{"formula": "Na2HfF6", "sg": "P42/mnm", "xc": "HSE06", "theoretical band gap [eV]": 9.4}
{"formula": "Ca2Al3O6", "sg": "I-43m", "xc": "HSE06", "theoretical band gap [eV]": 1.8}
{"formula": "Tl4ZnCl6", "sg": "Pmn21", "xc": "HSE06", "theoretical band gap [eV]": 3.7}
{"formula": "MgHf2OsIr2", "sg": "P4/mmm", "xc": "r2SCAN", "theoretical band gap [eV]": 0.0}